vdW-DF run on Ag2In [Amm2, orthorhombic] finished: density of states within about 0.2 eV of the Fermi energy = 0.321 states/eV per atom
DFT-r2SCAN run on Fe2Si [P-3m1, trigonal] finished: total magnetic moment per atom = 1.1 μB/atom
SevenNet-0 (machine-learned potential) run on Mg2Ge2N3Cl3 [R3, rhombohedral], +1.2% biaxial strain in the (10-10) plane finished: E_strain = 1.736 meV atom⁻¹, direction-averaged in-plane stress σ_ip (positive for tension) = 1.445 GPa
DFT-r2SCAN run on CSi6 [R3m, rhombohedral] finished: density of states within about 0.4 eV of the Fermi energy = 0.061 states/eV per atom
LAK run on YAlN2 [P4/mmm] finished: m_e* = 0.13 m0
rev-vdW-DF2 run on ScInN2 [R-3m] finished: average volume per atom = 12 Å³ per atom
WC run on SnPbSi2O8 [Imm2, orthorhombic] finished: hole effective mass (harmonic mean over directions) = 1.510 m0
DFT-r2SCAN run on Ca2ZnO2Cl2 [I4/mmm, tetragonal], at 15 GPa finished: theoretical electronic band gap = 2.1 eV